Simulation summary

r2SCAN+rVV10 on rescaled rev-vdW-DF2 geometries predicts that subsurface H interstitial in Mo(110) (weakest-bound H at 14.3 atoms/nm² (8/cell), most stable subsurface site at depth ≤ 2.15 Å, others still adsorbed) (remark: the same calculation in rev-vdW-DF2 missed its lab check on pure metals) has an energy relative to adsorbed H of 1.11 eV.